Q: What does HSE06 give for monoclinic MgIn2S2Te2 (space group C2)?
A: The E_form is -0.76 eV atom⁻¹.

Task: estimate the r²SCAN+SOC result for BaZn2Si2 (space group I4/mmm).
Answer: E_form -0.35 eV atom⁻¹

Task: estimate the r²SCAN+rVV10 result for Ti3Ru (space group Immm).
Answer: E_form -0.44 eV atom⁻¹

Task: estimate the PET-OMAD-S (machine-learned potential) result for orthorhombic Au4Al (space group Cmmm).
Answer: E_form -0.18 eV atom⁻¹

Task: estimate the SevenNet-0 (machine-learned potential) result for rhombohedral La2Pd6B (space group R-3m) (remark: doubtful: it relaxed to a cell whose proportions differ from the given one's by over 8%).
Answer: E_form -0.76 eV atom⁻¹

Task: estimate the HSE06 result for monoclinic Ga2Al2PSb3 (space group Cm).
Answer: E_form -0.31 eV atom⁻¹

Task: estimate the rMS-RPBEl result for monoclinic Ta3Nb3S8 (space group Pm) (remark: doubtful: it includes the strain energy of another functional's geometry).
Answer: E_form -0.98 eV atom⁻¹

Q: What does SevenNet-0 (machine-learned potential) give for trigonal Na2TiF6 (sodium hexafluorotitanate) (space group P-31m)?
A: The E_form is -3.17 eV atom⁻¹.